[rVV10] Sn2GeTeSe3 (P1), P1 order with 42% unlike pairs (remark: doubtful: it includes the strain energy of another functional's geometry): ΔE relative to the Cm configuration = 3.013 meV per atom